With r²SCAN, we obtain for the (010) surface plane of AgCuAu2Sn2 (Cmme) (film thickness 19.9 Å) a work function of 4.62 eV.
With HISS, we obtain for a sheet of Hf3Te2 (I4/mmm) (3 layers) a calculated band gap of 0.00 eV.
Calculations on a neutral Rh-on-U antisite (next to 12 Si) in RhU2Si3 (#191) (36-atom cell, μi = μi(pure element)) with GGA-PBEsol yield a formation energy of 0.94 eV.
With GGA-PBEsol, we obtain for a neutral Se monovacancy (VSe) (next to 4 Pb and 2 Sn) in Pb3SnSe3Te (Amm2) (32-atom cell, μi = μi(pure element)) a formation energy of 2.16 eV.
Calculations on Al incorporated on the Sn sublattice (AlSn) (site 1 of 3) in Ba2AgIn3Sn4 (C222) (1/12 substitution) with GGA-PBEsol (remark: doubtful) yield a substitution energy of 0.17 eV.
Calculations on a neutral N interstitial in YScHf2P4 (P2/m) (32-atom cell) with SCAN+rVV10 yield a density of states within about 0.4 eV of the Fermi level of 0.297 states/eV per atom.
With GGA-PBEsol, we obtain for ZrSnSiGeO8 (I-4m2) a bulk modulus of 196 GPa.
With SevenNet-0 (machine-learned potential), we obtain for PdAu8Zn6 (R-3) an elastic constant C44 of 9.22 GPa, a Poisson's ratio (Hill average) of 0.432, a longitudinal speed of sound in a polycrystal of 2.901 km/s, a transverse speed of sound in a polycrystal of 1.003 km/s and an elastic Debye temperature of 130.2 K.
With HSE, we obtain for Mn5Fe (P-6m2) a volume of 10.1 Å³/atom.
With HSE12s, we obtain for a neutral Mo monovacancy (VMo) in Ta3W3Mo (Cm) (supercell of 28 atoms) a density of states within about 0.4 eV of the Fermi level of 0.631 states/eV per atom.
With r²SCAN, we obtain for the (100) surface plane of SrAg2GaS4 (I-42m) (film thickness 6.7 Å) a density of states within about 0.2 eV of the Fermi level of 0.553 states/eV per atom.
Calculations on TiCu6GeSe8 (I-4m2) with LDA yield a density of states within about 0.4 eV of the Fermi level of 0.525 states/eV per atom.